Simulation summary

[PET-OMat-S (machine-learned potential)] SrCdZn2Si2 (space group P-3m1) (remark: without LO-TO splitting): highest zone-center phonon frequency = 275 cm⁻¹
[r2SCAN+SOC] LaTaGe (space group P4/nmm): volume = 23.5 Å³ per atom
[r2SCANh] Hg2Zn3Se4Te (space group R3m): computed smallest direct gap = 0.687 eV
[PBEsol] CoNi7 (space group Fm-3m): volume = 10.4 Å³ per atom
[GFN1-xTB (tight binding)] B2PAs (space group I-42d): volume = 12.5 Å³ per atom
[r2SCAN] PtAg5 (space group P4/mmm): resistivity times mean free path, ρλ (along c) = 13.04 10⁻¹⁶ Ω m², energy relative to the P-62m structure = 5.29 meV/atom
[rVV10] Cu2TeCl6 (space group R-3): shear modulus (Hill average) = 7.52 GPa, Young's modulus (Hill average) = 20.00 GPa, elastic constant C11 = 38.26 GPa, elastic constant C12 = 17.45 GPa, elastic constant C13 = 10.75 GPa
[evGW@r2SCAN] Au2SnS3 (space group Cc): computed smallest direct gap = 1.361 eV
[r2SCAN] Hg3ZnTe4 (space group Pm), -3.6% uniaxial strain along [100]: energy relative to the unstrained cell = 8.546 meV/atom, uniaxial stress, positive in tension = -2.253 GPa
[LDA] SrPbTeO6 (space group P312) (remark: doubtful: it includes the strain energy of another functional's geometry): formation energy = -1.86 eV per atom
[N12] NaAsS2 (space group C2/c) (remark: without LO-TO splitting): highest zone-center phonon frequency = 384 cm⁻¹
[PBEsol0] HfTi4S10 (space group C2/m): computed band gap = 1.38 eV